First-principles data

| Compound | Space group | Method | Result |
|---|---|---|---|
| TaMoPtNi | Pmmm | r2SCAN | density 15.08 g/cm³; mean distance to the nearest neighbour 2.708 Å; lattice constant a 3.810 Å; lattice constant b 3.849 Å; lattice constant c 3.986 Å; mean distance from the Ta site to its 12 nearest neighbours 2.745 Å |
| orthorhombic Cr6Hf2Ta3Zr | Cmmm | PBEsol | formation energy 0.12 eV per atom |